Computed values

formula, space group, system, method, result
Hf5S3Se7, P3m1, "Te substituting for S (site 1 of 3), 1 in 9", r2SCAN+D3(BJ), lattice constant a 3.717 Å; lattice constant c 30.84 Å; mean distance from the doped site to its 3 nearest neighbours 2.869 Å; change in volume per atom 1.719 %
monoclinic In5Ga2As2Sb5, Cm, "Ge substitutional on In (Ge_In) (site 3 of 5), site fraction 1/15", r2SCAN meta-GGA, lattice constant a 7.723 Å; lattice constant b 4.457 Å; lattice constant c 25.65 Å; mean distance from the doped site to its 4 nearest neighbours 2.699 Å; change in volume per atom -0.338 %